First-principles data

At the HSE06 hybrid DFT level, an ultrathin sheet of WSe₂ (parallel bilayer, Se-on-Se stacking) (remark: doubtful: the step to a band edge, which was taken from another method's bands, may not hold here) shows a calculated smallest direct gap of 2.213 eV. At the HSE06 hybrid DFT level, an ultrathin sheet of Al₂SeS (bilayer, parallel stacking, Se above a hollow site) shows a calculated smallest direct gap of 3.333 eV. At the HSE06@PBE level, an ultrathin sheet of MoTe₂ shows a calculated smallest direct gap of 1.640 eV. According to DFT-LDA, a sheet of TiSe2 has a calculated smallest direct gap of 0.730 eV. According to HSE06 hybrid DFT, a sheet of InSe (two layers, turned 180°, Se over Se) has a calculated smallest direct gap of 2.060 eV. At the DFT (PBE) level, a sheet of GeBi2Te4 (two layers, parallel, Te over Te) shows a calculated smallest direct gap of 1.037 eV. According to HSE06@PBE, an ultrathin sheet of PbBr₂ (bilayer, one layer rotated by 180°, Br over deeper-lying Br) has a calculated smallest direct gap of 3.605 eV. According to HSEsol, an ultrathin sheet of BiSbSe₂Te (parallel bilayer, Se-on-Se stacking) has a calculated smallest direct gap of 1.308 eV.